First-principles data

With r2SCAN, we obtain for the indium tin oxide In<sub>8</sub>SnO<sub>8</sub> (space group Fm-3m, #225) a mass density of 6.44 g cm⁻³, an energy relative to the most stable decomposition products of 174 meV per atom, a cohesion energy of 3.92 eV/atom and a DOS at E<sub>F</sub> of 0.39 per eV per atom.
Calculations on the copper tantalum telluride Cu<sub>3</sub>TaTe<sub>4</sub> (space group P-43m, #215) (temperature: 900, bands: hse06, carriers: electrons, doping: 19) with strained cells' stresses (r2SCAN+rVV10) yield a longitudinal modulus used as AMSET input of 72 GPa.
Calculations on alpha-VNaO<sub>3</sub> with r2SCAN yield a bulk modulus of 37 GPa.
With rev-vdW-DF2, we obtain for the palladium oxide PdO<sub>2</sub> (space group Pnnm, #58) an E<sub>f</sub> of -0.5 eV/atom.
Calculations on the titanium chromium carbide Ti<sub>3</sub>CrC<sub>4</sub> (space group P6<sub>3</sub>/mmc, #194) with r2SCAN yield a total magnetic moment per atom of 0.0 μB per atom.
Calculations on Th<sub>2</sub>Bi<sub>2</sub>O<sub>6</sub>Se (space group I4/mmm, #139) with Meep, on r2SCAN with the gap of HSE06 yield a wire-grid polarisation extinction ratio for 248 nm light of 46.3 dB and a transmission of the wire grid at 248 nm of 42 %.
Calculations on Ga<sub>2</sub>BeGeN<sub>4</sub> (space group Pmn2<sub>1</sub>, #31) (temperature: 300) with r2SCAN yield a κ<sub>L</sub>,c(300 K) from DFT (r2SCAN) + phonon BTE of 70.60 W/mK.
With Boltzmann equation in PET-MAD, on a structure that the potential relaxed and DFT didn't, we obtain for the sodium copper oxide NaCuO<sub>2</sub> (space group Cmcm, #63) (temperature: 300) a MLIP-BTE ⟨κ<sub>lat</sub>⟩ at 300 K of 10.86 W/mK, a κ<sub>ph</sub> at 300 K along the most thermally conductive direction, from the BTE using a machine learning potential (MLP) of 25.62 W/mK, a MLIP-BTE phonon thermal conductivity at 300 K, minimised over all directions of 3.06 W/mK, a ratio of largest to smallest principal lattice thermal conductivity at 300 K from the phonon Boltzmann equation with a machine-learnt potential of 8.37, an average lattice thermal conductivity without isotope scattering at 300 K from the Boltzmann transport equation with a machine-learned interatomic potential of 10.96 W/mK and a coherence fraction κ<sub>C</sub>/κ<sub>L</sub> at 300 K (MLIP, BTE) of 4.28 %.
With AMSET without the carriers' screening of phonons (r2SCAN's bands fitted to HSE06's, with spin-orbit coupling), we obtain for RbMo2O4 (space group P1) (temperature: 900, bands: hse06, carriers: electrons, doping: 19) a thermoelectric power from AMSET for 10¹⁹ electrons/cm³ at 900 K of -530 μV/K, an n-type PF_max at 900 K calculated with AMSET of 3.3 μW/(cm K²), a peak n-type thermoelectric power factor S²σ at 900 K along the most favorable axis, from AMSET of 9.6 μW/(cm K²), a ratio of the maximum n-type power factor along the best axis to the worst-axis power factor at the same carrier concentration (AMSET, 900 K) of 1000 and a peak n-type ZT at 900 K with an assumed lattice thermal conductivity of 0.28.
With HSE06, we obtain for the zinc platinum oxide ZnPtO<sub>2</sub> (space group P4<sub>2</sub>/mmc, #131) a theoretical E<sub>g</sub>^dir of 2.31 eV.
With phonons alone in r2SCAN, at 300 K, we obtain for Ti2B2C (space group Cmcm) an electronic mean free path ℓ at T = 300 K from r²SCAN, with any spin–orbit coupling correction included of 17.7 nm and a resistivity due to electron-phonon scattering at 300 K of 11.01 μΩ-cm.
Calculations on Cs2Rb6Pd (space group P-3m1) with r2SCAN+rVV10 yield a cell volume per atom of 80 Å3/atom.